Calculated properties

Formula & Space group & System & Theory & Lattice constant c [Å] & Density [g/cm³] & Mean distance to the nearest neighbour [Å] & Shortest distance from Ni to its first shell of neighbours [Å] & Longest distance from Ni to its first shell of neighbours [Å] \\
\hline
tetragonal NiPdZn₂As₂ & P4̄m2 & +0.75% [100] uniaxial strain & r²SCAN & 5.996 & 7.663 & 2.449 & 2.410 & 2.448 \\